First-principles data

Calculations on Y substituting for Sc (Y_Sc) in tetragonal LiSc2Ga2 (P4/mbm) (1 in 12) with rev-vdW-DF2 yield a density of states within about 0.4 eV of the Fermi level of 0.757 states/eV per atom.
Calculations on a neutral Te interstitial in MoReS3Te (P3m1) (24-atom cell) with PBEsol yield a density of states within about 0.4 eV of the Fermi level of 0.224 states/eV per atom.
With r²SCAN, we obtain for a substitutional Sn impurity (Sn_Ge) in simple cubic germanium (1 in 32) a density of states within about 0.4 eV of the Fermi level of 0.439 states/eV per atom.
Calculations on the neutral S vacancy (V_S) (next to 3 Al and 1 Hg) in cubic HgFeAl4S8 (F-43m) (28-atom cell) with PBEsol yield a density of states within about 0.4 eV of the Fermi level of 0.211 states/eV per atom, a spin polarisation near the Fermi level of -98.32 %, a net spin moment of the cell of 8 μB and a largest spin moment on one atom of 3.263 μB.
With rev-vdW-DF2, we obtain for S substituting for Se (S_Se) (site 1 of 3) in trigonal ordered HfSe1.5Te0.5 (P3m1) (1 in 12) a density of states within about 0.4 eV of the Fermi level of 0.355 states/eV per atom.
Calculations on tetragonal CdGeBi2 (P-4m2) with SCAN yield a density of states within about 0.4 eV of the Fermi level of 0.441 states/eV per atom.
With PBE+D3(BJ), we obtain for Ga substituting for Sn (Ga_Sn) (next to 3 S and 3 Te) in trigonal ordered SnSSe0.5Te0.5 (P3m1) (under +1% of biaxial strain in the (0001) plane (on the ordered crystal's own axes), 25% Ga) a density of states within about 0.4 eV of the Fermi level of 0.253 states/eV per atom.
Calculations on Ni3RuPt2 (C2/m) with PW91 yield a density of states within about 0.4 eV of the Fermi level of 1.504 states/eV per atom, a spin polarisation near the Fermi level of -16.22 % and a largest spin moment on one atom of 0.534 μB.
Calculations on TiTaGe2Si2 (C2) with PBEsol yield a density of states within about 0.4 eV of the Fermi level of 0.324 states/eV per atom.
Calculations on Bi substituting for Nb (Bi_Nb) (site 3 of 3) in hexagonal Nb5MoN6 (P-6m2) (20% Bi) with LDA yield a density of states within about 0.4 eV of the Fermi level of 0.427 states/eV per atom.
Calculations on orthorhombic HfMoSi (Pnma) with WC yield a density of states within about 0.4 eV of the Fermi level of 0.435 states/eV per atom.
Calculations on Se substituting for As (Se_As) (next to 3 Al and 1 Ga) in trigonal Ga4Al3BN4As4 (P3m1) (1 in 8) with revPBE yield a density of states within about 0.4 eV of the Fermi level of 0.098 states/eV per atom.
Calculations on rhombohedral Ca2Ir3O8 (R-3m) with PBEsol (remark: doubtful: the average over energy may be far from the value at the Fermi level itself, and can even change the other way) yield a density of states within about 0.4 eV of the Fermi level of 0.492 states/eV per atom.
With r²SCAN, we obtain for C15 ZrV2 (Fd-3m) (remark: doubtful) a density of states within about 0.4 eV of the Fermi level of 1.806 states/eV per atom.
Calculations on F substituting for O (6-fold site) in Sr2HfRuO6 (I4/m) (16.7% F) with r²SCAN (remark: doubtful) yield a density of states within about 0.4 eV of the Fermi level of 0.144 states/eV per atom and a spin polarisation near the Fermi level of -86.69 %.
With LDA, we obtain for a neutral Si antisite on the Ge site (Si_Ge) (next to 1 Ge, 4 Si and 5 W) in orthorhombic WGeSi (Fmm2) (27-atom cell) a density of states within about 0.4 eV of the Fermi level of 0.211 states/eV per atom.